Simulation summary

| formula | symmetry | case | method | remark | electron affinity [eV] | measured |
|---|---|---|---|---|---|---|
| ordered SnS₀.₅Se₀.₅ | R3̄m | (112̄0) facet, thickness t = 8.3 Å | optB88-vdW | - | 3.85 | - |
| ordered Mg₀.₅Zn₀.₅Se | P3m1 | (112̄0) facet, thickness t = 8.3 Å | PBE | - | 3.69 | - |
| Ge₃Si₃P₄As₂ | Cm | ultrathin sheet, layer count 2 | r²SCAN+D3(BJ) | doubtful | 3.88 | - |
| PbSnSeTe | R3m | (11-20) surface, 8.8 Å film | HSE06@PBE | - | 3.63 | - |
| TlAs (thallium arsenide) | F4̄3m | (110) facet, thickness t = 13.5 Å | PBE | - | 4.60 | - |
| ordered ZnS₀.₇₅Se₀.₂₅ | P3m1 | (112̄0) facet, thickness t = 9.6 Å | PBEsol | - | 3.64 | - |
| ordered Sr₀.₅Ca₀.₅TiO₃ | I4̄2m | (100) facet, thickness t = 8.1 Å | PBEsol | - | 3.72 | - |
| CsBaI₃ (cesium barium iodide) | Pnma | (100) facet, thickness t = 9.1 Å | WC | - | 1.68 | - |
| Hf₂ZrSe₆ (hafnium zirconium selenide) | P3̄1m | ultrathin sheet, layer count 2 | r²SCAN+D3(BJ)-ATM | - | 5.06 | - |
| GeSSe | P2/m | ultrathin sheet, layer count 3 | r²SCAN | - | 5.84 | - |
| Hf2PS2Cl | Pm | sheet, 4 layers | rev-vdW-DF2 | doubtful | 5.51 | - |
| brookite (titania) | - | (010) facet, thickness t = 13.9 Å | PBEsol | - | 5.58 | TiO2 (phase not stated): electron affinity = 4.1 eV (from conduction band minimum versus vacuum) |
| Zn₃SeTe₂ | P3m1 | (112̄0) facet, thickness t = 6.3 Å | RPBE | - | 3.41 | - |
| α-LiAlO2 | R-3m | (11-20) surface, 8.4 Å film | PBEsol | - | 2.32 | - |
| tetragonal silver thiogallate | - | (110) facet, thickness t = 8.0 Å | PBE+D3(BJ) | - | 3.97 | - |
| InGaSe2 | R3m | sheet, 1 layer | PBE+D3(BJ) | doubtful | 4.40 | - |
| β-germanium(IV) nitride | - | (0001) facet, thickness t = 4.7 Å | LDA | - | 5.95 | - |
| chalcopyrite cadmium tin arsenide | - | (110) facet, thickness t = 6.5 Å | PBE+D3 | - | 4.48 | CdSnAs2 (I-42d): electron affinity = 4.9 eV |
| aluminum nitride (AlN) | F4̄3m | (110) facet, thickness t = 15.5 Å | RPBE | - | 2.63 | AlN (P63mc): electron affinity = 1.9 eV |
| ordered GaTe₀.₅Se₀.₅ | R3m | ultrathin sheet, layer count 4 | rSCAN | doubtful | 3.75 | - |
| rocksalt lead(II) sulfide | - | (110) facet, thickness t = 18.8 Å | optB86b-vdW | - | 4.27 | PbS (Fm-3m): electron affinity = 4.6 eV (300 K) |
| lithium indium oxide (LiInO₂) | R3̄m | (112̄0) facet, thickness t = 6.4 Å | r²SCAN | - | 3.78 | - |
| GaAlNP | Cm | (010) facet, thickness t = 3.5 Å | HSE06@PBE | - | 2.80 | - |
| Sb₂SSeTe | R3m | ultrathin sheet, layer number N = 1 | HSE06@PBE | doubtful | 4.71 | - |